First-principles data

compound, space group, functional, remark, largest principal effective mass of holes [m0]
ThSe2Cl2, C2/m, r2SCAN+rVV10, or more, 50